At the GGA-PBEsol level, InAu2SbBi2 (R3m) shows a min. optical phonon freq. at Γ (imag. as negative) of 34.70 1/cm.